First-principles data

LaNi₃GaB (P3̄1m, #162), neutral Ga-on-B antisite defect, 36-atom simulation cell by HISS → density of states within about 0.4 eV of the Fermi level 0.433 states/eV per atom
Si5C (P2/m), Sb substituting for Si (site 3 of 5), 1 in 20 by HISS → density of states within about 0.4 eV of the Fermi level 0.068 states/eV per atom
BaZnGa (P6₃/mmc, #194), neutral Zn-on-Ga antisite defect, 24-atom simulation cell by PBEsol → density of states within about 0.4 eV of the Fermi level 0.843 states/eV per atom
NbW₃Se₆Te₂ (P3m1, #156) by MS-B86bl → density of states within about 0.4 eV of the Fermi level 0.259 states/eV per atom
Sc₄BiTeSe₂ (I4̄m2, #119) by PBEsol → density of states within about 0.4 eV of the Fermi level 0.570 states/eV per atom, energy of mixing from Sc4BiTe3 and Sc4BiSe3 in the I4/mmm structure 9.523 meV/atom
ordered Sn₀.₅Si₃.₅C (Cm, #8), neutral C vacancy (next to 2 Si), 30-atom simulation cell by r2SCAN → density of states within about 0.4 eV of the Fermi level 0.191 states/eV per atom
HfTa2Nb3N6 (P-6m2), neutral C interstitial, 48-atom cell by r2SCAN → density of states within about 0.4 eV of the Fermi level 0.218 states/eV per atom
Cu₃Al (I4/mmm, #139), Cu-site Pd (site 2 of 2), dopant: Pd, 6.67% by HSE03 → density of states within about 0.4 eV of the Fermi level 0.254 states/eV per atom